Calculated properties

* triclinic As2OSeS (space group P1): rVV10 theoretical band gap 0.56 eV
* PbCdSn2Te4 (space group C2/m): hybrid DFT (HSE06) theoretical band gap 0.29 eV
* monoclinic Sc2HgSe2Te2 (space group No. 5), +3% biaxial strain in the (001) plane: hybrid DFT (HSE06) theoretical band gap 1.80 eV
* orthorhombic ordered Si$_{0.5}$Ge$_{0.5}$ (space group Imm2): GW (G0W0 from r2SCAN) theoretical band gap 0.61 eV [measured: Si0.5Ge0.5 (alloy, amorphous): optical gap = 1.45 eV (film, hydrogenated a-Si,Ge:H, about 50 at.% Ge, glow discharge, Tauc plot)]
* tetragonal Au$_{2}$AgIn (space group I$\bar{4}$m2): DFT (r2SCAN) theoretical band gap 0.00 eV
* delafossite CuAlO$_{2}$ (space group R$\bar{3}$m), -3% (11$\bar{2}$0) biaxial strain: hybrid DFT (HSE06) theoretical band gap 3.66 eV
* hexagonal Sc$_{2}$N (space group P6$_{3}$mc), (11$\bar{2}$0) plane strained biaxially by +3.6%, remaining dimensions unchanged: DFT (LDA) theoretical band gap 0.00 eV
* rhombohedral ordered Ga$_{0.2}$In$_{0.8}$As$_{0.6}$P$_{0.4}$ (space group R3m), pressurized to 2 GPa: PBE0 theoretical band gap 1.27 eV